DFT results

At the transition-state theory on HSE06-D3(BJ)//r²SCAN+rVV10 level, the etch step (*Ge)3GeCl + HF(g) → (*Ge)2GeClF + *GeH (HF breaking the Ge-Ge back bond) on Ge(111):H with one H per top Ge (1.25 nm² surface cell) (remark: r2SCAN+rVV10 missed its lab check on barriers) shows a log10 of the rate per empty site in s⁻¹ for gas-phase reactant at 1 Torr crossing the barrier at 25 °C of -31.2, a log10 of the rate per empty site in s⁻¹ for gas-phase reactant at 1 Torr crossing the barrier at 250 °C of -16.6, a log10 of the rate per empty site in s⁻¹ for gas-phase reactant at 1 Torr crossing the barrier at 600 °C of -8.7, a lg(k/s⁻¹) at 25 °C, reactant already adsorbed of -26.1 and a lg(k/s⁻¹) at 250 °C, reactant already adsorbed of -9.8.
According to transition-state theory on RPBE//r²SCAN+rVV10, the reaction O-H* + BF3 → O-BF2* + HF (first ligand exchange) on (101)-oriented alpha-cristobalite SiO2 with a silanol number of 4.9 OH/nm2 (all single silanols) (1.63 nm² supercell) (remark: r2SCAN+rVV10 missed its lab check on barriers) has a log10 reaction rate (s⁻¹ per free site, from the gas, 1 Torr, 100 °C) of -9.6, a log10 reaction rate (s⁻¹ per free site, from the gas, 1 Torr, 200 °C) of -7.5, a log10 reaction rate (s⁻¹ per free site, from the gas, 1 Torr, 300 °C) of -6.1 and a log10 reaction rate (s⁻¹ per free site, from the gas, 1 Torr, 400 °C) of -5.1.
According to transition-state theory on HSE06-D3(BJ)//r²SCAN+rVV10 with a ωB97M-V cluster correction, the etch step I2(g) → I (on the site's neighbour I) + I (on the site's neighbour Si), with the surface's Si-Si (the named bond) parted (the first reaction of I2 near the Si-Si chain bond of (*Si)(*SiH)SiI2; once the site has reacted with 1 HI) on Si(110), with one H on each top Si atom (1.25 nm² cell) (remark: r2SCAN+rVV10 missed its lab check on barriers; a barrierless path may exist; a lower path may exist; another bond may react more easily) has a log10 reaction rate (s⁻¹ per free site, from gas, 1 Torr, 25 °C) of -16.6, a log10 reaction rate (s⁻¹ per free site, from gas, 1 Torr, 250 °C) of -8.5, a log10 reaction rate (s⁻¹ per free site, from gas, 1 Torr, 600 °C) of -4.0, a log10 of the rate constant in s⁻¹ for passage from the adsorbed state through the TS at 25 °C of -13.9, a log10 of the rate constant in s⁻¹ for passage from the adsorbed state through the TS at 250 °C of -2.4 and a log10 of the rate constant in s⁻¹ for passage from the adsorbed state through the TS at 600 °C of 3.8.
At the transition-state theory on HSE06-D3(BJ)//r²SCAN+rVV10 level, the etch step (*N)2(*NH)HfF + HF(g) → (*N)2HfF2···*NH2 (HF adding across the Hf-N back bond (to *NH); Hf in place of the reacting Si atom; the site also has a dative bond to *NH) on NH2/NH-terminated β-Si3N4(0001) (6.0 NH2/nm², 6.0 NH/nm²) (1.50 nm² surface cell) (remark: r2SCAN+rVV10 missed its lab check on barriers) shows a log10 reaction rate (s⁻¹ per free site, from gas, 1 Torr, 250 °C) of 2.6, a log10 reaction rate (s⁻¹ per free site, from gas, 1 Torr, 600 °C) of 2.9, a log10 of the rate constant in s⁻¹ for passage from the adsorbed state through the TS at 25 °C of 0.9, a log10 of the rate constant in s⁻¹ for passage from the adsorbed state through the TS at 250 °C of 6.3 and a log10 of the rate constant in s⁻¹ for passage from the adsorbed state through the TS at 600 °C of 9.1.